bare Ru(0001) versus methylated amorphous SiO2 (a model of SiOCH), with 2.8 Si-CH3 and 1.4 OH per nm², initial uptake of bis(ethylcyclopentadienyl)ruthenium after the inhibitor pentanenitrile (100 Pa; a full layer wherever it stays), precursor at 10 Pa by transition-state theory on rev-vdW-DF2//r2SCAN+rVV10 (no better than guessing on published processes) (remark: this method missed its lab check on sticking probabilities; first steps on ideal surfaces, not a film's selectivity; one patch of a glass that a learned potential made; the slab may have a lower form; this approach missed its lab check on selectivity; uptake on Ru(0001) is rough; uptake on SiOCH may be too high) => log10 of the uptake rate on Ru(0001) over that on SiOCH (250 °C) 11.8, log10 of the uptake rate on Ru(0001) over that on SiOCH (350 °C) 9.2